{"compound": "TaPt2", "space_group": "Cmcm", "method": "hybrid DFT (HSE06)", "electronic DOS in a window of about ±0.4 eV centered on the Fermi energy [states/eV per atom]": 0.277}
{"compound": "Nb3Mo2Co", "space_group": "P4/mmm", "method": "DFT (PBEsol)", "bulk modulus B_0 [GPa]": 225}
{"compound": "Ba3OS2", "space_group": "P-3m1", "system": "+1.6% uniaxial strain along [1-100]", "method": "DFT-LDA", "total energy per atom referenced to zero strain [meV/atom]": 0.985, "uniaxial stress (tension positive) [GPa]": 0.785}
{"compound": "CdZn4S4Se", "space_group": "I-4m2", "method": "SevenNet-0 (machine-learned potential)", "elastic modulus C44 [GPa]": 33.73, "Poisson's ratio from the Hill-averaged bulk and shear moduli": 0.329, "polycrystalline P-wave velocity [km/s]": 4.724, "transverse wave speed c_T in a polycrystalline solid [km/s]": 2.383, "Debye temperature from elastic constants [K]": 283.8}